Calculated properties

| formula | method | remark | log10 of the rate of crossing the barrier through the sheet in s⁻¹ (from where it lands, 25 °C) | log10 of the prefactor for crossing the barrier through the sheet in s⁻¹ (from where it lands, 25 °C) | log10 of the rate of crossing the barrier through the sheet in s⁻¹ (from where it lands, 400 °C) | log10 of the prefactor for crossing the barrier through the sheet in s⁻¹ (from where it lands, 400 °C) |
|---|---|---|---|---|---|---|
| one Si atom on free-standing monolayer h-BN with a four-atom hole (one N and its three neighbours) whose 6 rim atoms each carry one H | transition-state theory on r²SCAN+rVV10 | not checked against measurements; the atom probably desorbs more easily than it passes; assumes that the spin changes freely; rough, by a factor of ten or more; no tunnelling | -9.8 | 11.8 | 2.3 | 11.9 |